formula  symmetry  case  theory  remark  isotropic ²⁹Si hyperfine coupling a [MHz]  axial ²⁹Si hyperfine coupling b (A∥ = a + 2b) [MHz]
diamond cubic Si  Fd3̄m  V(Si) defect, charge -1, spin 1/2, about C2v symmetry, nucleus: Si with 4 Si at 2.36 to 2.40 Å, 2.4 Å from the atom with the most spin, mean of 2 alike  DD-PBE0 on HSE06 geometries  not the lowest state that a search found; the ground state is unsure; the isotropic part lacks core polarization  -35.8  -5.42